Calculated properties

| crystal | space group | system | functional | remark | result |
|---|---|---|---|---|---|
| copper dialuminide (CuAl₂) | I4/mcm | Ge dissolved, Δμi ≤ 0 and vacancy E_f ≥ 0 as the only bounds on the rich limits, no limits from other compounds | DFT (r2SCAN) | this method missed its lab check | equilibrium activation energy for diffusion by the Al vacancy mechanism, relative to its most stable site (Cu-rich limit) 1.67 eV; equilibrium activation energy Q for diffusion via Al vacancies in the Al-rich limit, measured from its lowest-energy site 1.91 eV |
| Al3Sc | Pm-3m | dissolved Mg, rich limits set by the pure elements or spontaneous vacancies, ignoring other compounds | DFT (r2SCAN) | this method missed its lab check | equilibrium activation energy Q for diffusion via Al vacancies in the Al-rich limit, measured from its lowest-energy site 2.78 eV; equilibrium activation energy for diffusion by the Al vacancy mechanism, relative to its most stable site (Sc-rich limit) 1.97 eV |